Computed values

the gas-phase dissociative ionization e⁻ + V(O)Me2 → V(O)Me + CH3⁺ + 2 e⁻ by PBE0-D3(BJ)//ωB97X-D3(BJ) (remark: not checked against measurements) → reaction threshold energy from thermochemistry at 0 K 12.42 eV
the gas-phase dissociative ionization e⁻ + IrI → Ir + I⁺ + 2 e⁻ by PBE0-D3(BJ)//ωB97X-D3(BJ) (remark: not checked against measurements; includes a large, rough spin-orbit shift) → reaction threshold energy from thermochemistry at 0 K 12.96 eV
gas-phase dissociative electron attachment e⁻ + Ta(NtBu)Cl → TaCl⁻ + NtBu by B2GP-PLYP-D3(BJ)//ωB97X-D3(BJ) (remark: not checked against measurements; includes a large, rough spin-orbit shift) → reaction threshold energy from thermochemistry at 0 K 5.14 eV
gas-phase dissociative ionization e⁻ + BCl3(NCMe) → BCl3⁺ + MeCN + 2 e⁻, NCMe: acetonitrile by CCSD(T)//ωB97X-D3(BJ) (remark: not checked against measurements) → reaction threshold energy from thermochemistry at 0 K 11.85 eV
gas-phase dissociative ionization e⁻ + InMeI2 → InI2⁺ + CH3 + 2 e⁻ by B2GP-PLYP-D3(BJ)//ωB97X-D3(BJ) (remark: not checked against measurements) → reaction threshold energy from thermochemistry at 0 K 9.75 eV
gas-phase dissociative electron attachment e⁻ + SiH(NEt2)2 → SiH(NEt2) + NEt2⁻ by PBE0-D3(BJ)//ωB97X-D3(BJ) (remark: not checked against measurements) → reaction threshold energy from thermochemistry at 0 K 1.64 eV
the gas-phase dissociative electron attachment e⁻ + FeO(OH) → FeO + OH⁻ by PBE0-D3(BJ)//ωB97X-D3(BJ) (remark: not checked against measurements; a ground state's spin is unsure) → reaction threshold energy from thermochemistry at 0 K 2.18 eV
gas-phase reaction e + RhCl2Br → RhClBr + Cl⁺ + 2e by CCSD(T)//ωB97X-D3(BJ) (remark: not checked against measurements; a ground state's spin is unsure) → reaction threshold energy from thermochemistry at 0 K 15.09 eV
gas-phase dissociative electron attachment e⁻ + Me-amd → CH3NC(CH3)NCH2⁻ + H, parent molecule: the neutral radical of the N,N'-dimethylacetamidinato ligand by PBE0-D3(BJ)//ωB97X-D3(BJ) (remark: not checked against measurements) → reaction threshold energy from thermochemistry at 0 K 1.58 eV
the gas-phase dissociative ionization e⁻ + isoprene → CH2CHCCH2 + CH3⁺ + 2 e⁻, parent molecule: 2-methyl-1,3-butadiene by CCSD(T)//ωB97X-D3(BJ) → reaction threshold energy from thermochemistry at 0 K 13.72 eV
Mn(O2CH)⁻ formation through loss of neutral O2CH in DEA to gaseous Mn(O2CH)2 by ωB97M-V//ωB97X-D3(BJ) (remark: not checked against measurements) → reaction threshold energy from thermochemistry at 0 K 4.01 eV
gas-phase dissociative electron attachment e⁻ + Htfac → CF3C(OH)CHC(O)CH2 + H⁻, parent molecule: trifluoroacetylacetone (enol) by B2GP-PLYP-D3(BJ)//ωB97X-D3(BJ) (remark: not checked against measurements) → reaction threshold energy from thermochemistry at 0 K 3.51 eV
gas-phase dissociative ionization e⁻ + GaMe2(OiPr) → GaMe(OiPr)⁺ + CH3 + 2 e⁻ by B2GP-PLYP-D3(BJ)//ωB97X-D3(BJ) (remark: not checked against measurements) → reaction threshold energy from thermochemistry at 0 K 9.43 eV
gas-phase dissociative ionization e⁻ + TaCl4(NEtMe) → TaCl3(NEtMe) + Cl⁺ + 2 e⁻ by r2SCAN-D4//ωB97X-D3(BJ) (remark: not checked against measurements) → reaction threshold energy from thermochemistry at 0 K 16.91 eV
gas-phase dissociative electron attachment e⁻ + BMe2Br → BMe2 + Br⁻ by r2SCAN-D4//ωB97X-D3(BJ) (remark: not checked against measurements) → reaction threshold energy from thermochemistry at 0 K 1.14 eV
gas-phase reaction e + InCl2 → InCl + Cl⁺ + 2e by r2SCAN-D4//ωB97X-D3(BJ) (remark: not checked against measurements) → reaction threshold energy from thermochemistry at 0 K 15.07 eV